Calculated properties

formula	case	method	remark	IR intensity per cell with the field normal to the surface [km/mol]
hydroxylated α-cristobalite SiO₂(101) (single silanols, 4.9 OH/nm²)	band of the rock of CH3 bonded to N (mixed with the antisymmetric deformation of CH3 bonded to N; the highest in wavenumber of 3 such; 3 modes per cell) at the reacting site after the step La-O-H* + Hf(NMe2)4 → La-O-Hf(NMe2)3* + HNMe2 (earlier: LaCp3 binds at O-H and loses Cp as CpH, then H2O replaces the grafted group's Cp with OH, releasing CpH (twice)), slab model with a cell area of 1.6 nm²	r2SCAN+rVV10	not checked against measurements; other bonds also changed, which the equation doesn't show; the product may have lower forms	6.6